Calculated properties

Q: What does r2SCAN give for monoclinic In$_{6}$AsP$_{2}$Sb$_{3}$ (C2/m)?
A: The average volume per atom is 24.8 Å^3/atom.

Q: What does HSE06 give for orthorhombic Ba$_{2}$Ag$_{3}$Ga (Pmm2)?
A: The average volume per atom is 30.1 Å^3/atom.